{"compound": "In9 Ni13", "space_group": "C2/m, #12", "method": "DFT (r2SCAN)", "single-crystal elastic constant C11 [GPa]": 254, "single-crystal elastic constant C12 [GPa]": 80.8, "single-crystal elastic constant C13 [GPa]": 89.5, "single-crystal elastic constant C22 [GPa]": 221, "single-crystal elastic constant C23 [GPa]": 117, "single-crystal elastic constant C33 [GPa]": 221}
{"compound": "Ir3 Sc2 Zr1", "space_group": "P4/mmm, #123", "method": "DFT (r2SCAN)", "single-crystal elastic constant C11 [GPa]": 285, "single-crystal elastic constant C12 [GPa]": 107, "single-crystal elastic constant C13 [GPa]": 138, "single-crystal elastic constant C33 [GPa]": 273, "single-crystal elastic constant C44 [GPa]": 77.6, "single-crystal elastic constant C66 [GPa]": 72.5}
{"compound": "clinoenstatite (MgSiO3)", "space_group": "P21/c", "method": "DFT (r2SCAN)", "single-crystal elastic constant C11 [GPa]": 256, "single-crystal elastic constant C12 [GPa]": 83.9, "single-crystal elastic constant C13 [GPa]": 76.6, "single-crystal elastic constant C22 [GPa]": 185, "single-crystal elastic constant C23 [GPa]": 56.2, "single-crystal elastic constant C33 [GPa]": 206}
{"compound": "As1 Pt1", "space_group": "P-3m1, #164", "method": "DFT (r2SCAN)", "single-crystal elastic constant C11 [GPa]": 192, "single-crystal elastic constant C12 [GPa]": 123, "single-crystal elastic constant C13 [GPa]": 102, "single-crystal elastic constant C33 [GPa]": 161, "single-crystal elastic constant C44 [GPa]": 39.5, "single-crystal elastic constant C14 [GPa]": 17.7}
{"compound": "Ag1 Co1 O4 P1", "space_group": "I-4, #82", "method": "r²SCAN+U", "single-crystal elastic constant C16 [GPa]": 0.0}
{"compound": "Ba1 Sn1 Te2", "space_group": "P2₁/c, #14", "method": "r²SCAN+rVV10", "single-crystal elastic constant C44 [GPa]": 8.4, "single-crystal elastic constant C55 [GPa]": 6.3, "single-crystal elastic constant C66 [GPa]": 11.4, "single-crystal elastic constant C15 [GPa]": -2.6, "single-crystal elastic constant C25 [GPa]": -0.4, "single-crystal elastic constant C35 [GPa]": -12.2}
{"compound": "Sc2SiSe", "space_group": "P4/mmm", "method": "DFT (r2SCAN)", "single-crystal elastic constant C11 [GPa]": 137, "single-crystal elastic constant C12 [GPa]": 84.7, "single-crystal elastic constant C13 [GPa]": 30.0, "single-crystal elastic constant C33 [GPa]": 207, "single-crystal elastic constant C44 [GPa]": 42.6, "single-crystal elastic constant C66 [GPa]": 78.9}
{"compound": "ScTiPt2Cu2Al2", "space_group": "P-4m2", "method": "DFT (r2SCAN)", "single-crystal elastic constant C11 [GPa]": 257, "single-crystal elastic constant C12 [GPa]": 80.3, "single-crystal elastic constant C13 [GPa]": 141, "single-crystal elastic constant C33 [GPa]": 189, "single-crystal elastic constant C44 [GPa]": 68.4, "single-crystal elastic constant C66 [GPa]": 21.5}
{"compound": "Ta2PdSe6", "space_group": "C2/m", "method": "r²SCAN+rVV10", "single-crystal elastic constant C11 [GPa]": 41.6, "single-crystal elastic constant C12 [GPa]": 12.1, "single-crystal elastic constant C13 [GPa]": 19.1, "single-crystal elastic constant C22 [GPa]": 152, "single-crystal elastic constant C23 [GPa]": 28.3, "single-crystal elastic constant C33 [GPa]": 145}
{"compound": "Bi2CuAlS5", "space_group": "Cmc21", "method": "DFT (r2SCAN)", "single-crystal elastic constant C44 [GPa]": 21.7, "single-crystal elastic constant C55 [GPa]": 16.9, "single-crystal elastic constant C66 [GPa]": 21.0}
{"compound": "K4Cd2SnGe", "space_group": "Amm2", "method": "DFT (r2SCAN)", "single-crystal elastic constant C44 [GPa]": 5.3, "single-crystal elastic constant C55 [GPa]": 17.2, "single-crystal elastic constant C66 [GPa]": 6.5}
{"compound": "H14 Na1 O24 P8 Sc3", "space_group": "P-1, #2", "method": "DFT (r2SCAN)", "single-crystal elastic constant C45 [GPa]": -3.5, "single-crystal elastic constant C46 [GPa]": 1.3, "single-crystal elastic constant C56 [GPa]": 1.2}
{"compound": "C1 Ge1 Mn2 Sc2 Si1", "space_group": "Cm, #8", "method": "DFT (r2SCAN)", "single-crystal elastic constant C44 [GPa]": 96.3, "single-crystal elastic constant C55 [GPa]": 78.1, "single-crystal elastic constant C66 [GPa]": 66.1, "single-crystal elastic constant C15 [GPa]": 13.8, "single-crystal elastic constant C25 [GPa]": -0.2, "single-crystal elastic constant C35 [GPa]": 0.9}
{"compound": "Ba1 Ge2 Zn3", "space_group": "C2/m, #12", "method": "DFT (r2SCAN)", "single-crystal elastic constant C44 [GPa]": 22.1, "single-crystal elastic constant C55 [GPa]": 31.7, "single-crystal elastic constant C66 [GPa]": 15.9, "single-crystal elastic constant C15 [GPa]": -12.9, "single-crystal elastic constant C25 [GPa]": 2.0, "single-crystal elastic constant C35 [GPa]": 9.3}
{"compound": "NaCdVO4", "space_group": "Cmcm", "method": "DFT (r2SCAN)", "single-crystal elastic constant C44 [GPa]": 35.7, "single-crystal elastic constant C55 [GPa]": 30.7, "single-crystal elastic constant C66 [GPa]": 25.8}
{"compound": "Co1 O8 Te3 Zn1", "space_group": "C2, #5", "method": "r²SCAN+U", "single-crystal elastic constant C11 [GPa]": 74.7, "single-crystal elastic constant C12 [GPa]": 37.8, "single-crystal elastic constant C13 [GPa]": 35.3, "single-crystal elastic constant C22 [GPa]": 111, "single-crystal elastic constant C23 [GPa]": 23.8, "single-crystal elastic constant C33 [GPa]": 88.5}
{"compound": "AuSn2As", "space_group": "R-3m", "method": "DFT (r2SCAN)", "single-crystal elastic constant C11 [GPa]": 106, "single-crystal elastic constant C12 [GPa]": 39.5, "single-crystal elastic constant C13 [GPa]": 65.3, "single-crystal elastic constant C33 [GPa]": 115, "single-crystal elastic constant C44 [GPa]": 49.9, "single-crystal elastic constant C14 [GPa]": 17.8}
{"compound": "Cu4 Ga7 Sc3", "space_group": "C2/m, #12", "method": "DFT (r2SCAN)", "single-crystal elastic constant C46 [GPa]": -4.2}
{"compound": "Mo4 Nb5 Pd1", "space_group": "P4/mmm, #123", "method": "DFT (r2SCAN)", "single-crystal elastic constant C11 [GPa]": 348, "single-crystal elastic constant C12 [GPa]": 162, "single-crystal elastic constant C13 [GPa]": 144, "single-crystal elastic constant C33 [GPa]": 342, "single-crystal elastic constant C44 [GPa]": 46.6, "single-crystal elastic constant C66 [GPa]": 49.5}
{"compound": "C1 F5 Fe1 O3 Sr2", "space_group": "P2₁/c, #14", "method": "r²SCAN+U", "single-crystal elastic constant C44 [GPa]": 14.4, "single-crystal elastic constant C55 [GPa]": 28.6, "single-crystal elastic constant C66 [GPa]": 33.2, "single-crystal elastic constant C15 [GPa]": -2.4, "single-crystal elastic constant C25 [GPa]": 5.0, "single-crystal elastic constant C35 [GPa]": 13.5}
{"compound": "HfTaGa", "space_group": "Fmmm", "method": "DFT (r2SCAN)", "single-crystal elastic constant C44 [GPa]": 85.9, "single-crystal elastic constant C55 [GPa]": 140, "single-crystal elastic constant C66 [GPa]": 131}
{"compound": "Al3 Fe2 Si3", "space_group": "P2₁/c, #14", "method": "DFT (r2SCAN)", "single-crystal elastic constant C44 [GPa]": 82.3, "single-crystal elastic constant C55 [GPa]": 137, "single-crystal elastic constant C66 [GPa]": 88.5, "single-crystal elastic constant C15 [GPa]": -16.8, "single-crystal elastic constant C25 [GPa]": -8.3, "single-crystal elastic constant C35 [GPa]": -22.4}
{"compound": "K2PtH4", "space_group": "P42/mnm", "method": "DFT (r2SCAN)", "single-crystal elastic constant C11 [GPa]": 31.3, "single-crystal elastic constant C12 [GPa]": 12.8, "single-crystal elastic constant C13 [GPa]": 11.4, "single-crystal elastic constant C33 [GPa]": 27.4, "single-crystal elastic constant C44 [GPa]": 8.0, "single-crystal elastic constant C66 [GPa]": 10.1}
{"compound": "orthorhombic As₂O₅", "method": "DFT (r2SCAN)", "single-crystal elastic constant C11 [GPa]": 222, "single-crystal elastic constant C12 [GPa]": 77.5, "single-crystal elastic constant C13 [GPa]": 75.1, "single-crystal elastic constant C22 [GPa]": 89.5, "single-crystal elastic constant C23 [GPa]": 90.1, "single-crystal elastic constant C33 [GPa]": 150}